formula & system & theory & remark & thermochemical threshold energy at 0 K [eV] \\
\hline
electron-impact dissociative attachment of WH5 gas forming WH4 and H⁻ & - & CCSD(T)//ωB97X-D3(BJ) & not checked against measurements & 1.65 \\
the gas-phase dissociative electron attachment e⁻ + ZrH2F → ZrHF + H⁻ & - & B2GP-PLYP-D3(BJ)//ωB97X-D3(BJ) & not checked against measurements & 2.61 \\
gas-phase ion-pair formation e⁻ + SiH2(OMe2) → SiH(OMe2)⁺ + H⁻ + e⁻ & - & ωB97M-V//ωB97X-D3(BJ) & not checked against measurements & 8.36 \\
dipolar dissociation (DD) channel e⁻ + GeCl(NH2)3 → [NH2]⁻ + [GeCl(NH2)2]⁺ + e⁻ (gas phase) & - & ωB97M-V//ωB97X-D3(BJ) & not checked against measurements & 9.84 \\
gas-phase dissociative electron attachment e⁻ + YCl2(NHMe) → YCl2 + NHMe⁻ & - & CCSD(T)//ωB97X-D3(BJ) & not checked against measurements & 3.63 \\
gas-phase dissociative electron attachment e⁻ + Hf(OMe)2 → Hf(OMe) + OCH3⁻ & - & r2SCAN-D4//ωB97X-D3(BJ) & not checked against measurements & 3.43 \\
electron-impact ion-pair formation from gas-phase TeOF3 giving TeF3⁺ and O⁻ & - & r2SCAN-D4//ωB97X-D3(BJ) & not checked against measurements & 10.17 \\
electron-impact ion-pair formation from gas-phase HfOF giving HfO⁺ and F⁻ & - & r2SCAN-D4//ωB97X-D3(BJ) & not checked against measurements & 10.63 \\
gas-phase dissociative electron attachment e⁻ + GaBr3(SMe2) → GaBr3⁻ + Me2S & - & PBE0-D3(BJ)//ωB97X-D3(BJ) & not checked against measurements & -0.89 \\
gas-phase dissociative ionization e⁻ + P(OMe)3 → P(OMe)2⁺ + OCH3 + 2 e⁻ & - & CCSD(T)//ωB97X-D3(BJ) & not checked against measurements & 10.45 \\
gas-phase dissociative ionization e⁻ + TeMeCl → TeCl + CH3⁺ + 2 e⁻ & - & B2GP-PLYP-D3(BJ)//ωB97X-D3(BJ) & not checked against measurements & 11.94 \\
electron-impact cracking of ZrCl2I gas to ZrClI⁺ + Cl + 2e⁻ & - & B2GP-PLYP-D3(BJ)//ωB97X-D3(BJ) & not checked against measurements & 12.33 \\
the gas-phase dissociative ionization e⁻ + SiMe2(OH) → SiMe(OH) + CH3⁺ + 2 e⁻ & - & CCSD(T)//ωB97X-D3(BJ) & not checked against measurements & 11.98 \\
gas-phase dissociative ionization e⁻ + SnCl3(dmae) → SnCl3⁺ + dmae + 2 e⁻ & dmae: 2-dimethylaminoethoxo & PBE0-D3(BJ)//ωB97X-D3(BJ) & not checked against measurements & 12.12 \\
the gas-phase ion-pair formation e⁻ + Zn(tBu) → Zn⁺ + tBu⁻ + e⁻ & - & PBE0-D3(BJ)//ωB97X-D3(BJ) & not checked against measurements & 9.77 \\
gas-phase ion-pair formation e⁻ + HfF4(py) → HfF3(py)⁺ + F⁻ + e⁻ & py: pyridine & ωB97M-V//ωB97X-D3(BJ) & not checked against measurements & 8.87 \\
the gas-phase ion-pair formation e⁻ + SiMe2(vinyl) → SiMe2⁺ + C2H3⁻ + e⁻ & - & ωB97M-V//ωB97X-D3(BJ) & not checked against measurements & 10.04 \\
ionizing collision of an electron with a free PtH2 molecule producing PtH + H⁺ + 2e & - & B2GP-PLYP-D3(BJ)//ωB97X-D3(BJ) & not checked against measurements; includes a large, rough spin-orbit shift & 16.57 \\
gas-phase dissociative electron attachment e⁻ + HfF4(PMe3) → HfF3(PMe3) + F⁻ & - & PBE0-D3(BJ)//ωB97X-D3(BJ) & not checked against measurements & 3.56 \\
the gas-phase dissociative electron attachment e⁻ + TiCl2Br → TiClBr⁻ + Cl & - & CCSD(T)//ωB97X-D3(BJ) & not checked against measurements; a ground state's spin is unsure & 3.31 \\
electron-impact ion-pair formation from gas-phase VOBr3 giving VOBr2⁺ and Br⁻ & - & B2GP-PLYP-D3(BJ)//ωB97X-D3(BJ) & not checked against measurements & 8.94 \\
the gas-phase dissociative ionization e⁻ + Mo(iPrCp) → Mo⁺ + iPrCp + 2 e⁻ & - & B2GP-PLYP-D3(BJ)//ωB97X-D3(BJ) & not checked against measurements & 9.41 \\
the gas-phase dissociative electron attachment e⁻ + LiF → Li + F⁻ & - & ωB97M-V//ωB97X-D3(BJ) & not checked against measurements & 2.55 \\
gas-phase ion-pair formation e⁻ + Mo(NMe2) → Mo⁺ + NMe2⁻ + e⁻ & - & r2SCAN-D4//ωB97X-D3(BJ) & not checked against measurements & 9.14 \\